DFT results

Formula & Case & Functional & d(Ti–N) for the bond to the surface before the kick [Å] & Mean length of its Ti–O bonds with the surface prior to the kick [Å] & Initial Bader charge of the Ti recoil atom [e] & Average Bader charge on the bonded N neighbours prior to recoil [e] & Average Bader charge on the bonded O neighbours prior to recoil [e] \\
\hline
O-modified TiN(100) (11.2 O nm⁻² added to the bare surface) & recoil ejection of Ti from the surface, θ = 0° kick along the outward normal to Ti, anchored by 1 Ti-N and 4 Ti-O bonds, 0.42 Å below the highest atom, 0.71 nm² cell, 0 K & DFT-r2SCAN & 1.87 & 1.95 & 2.14 & -1.31 & -1.13 \\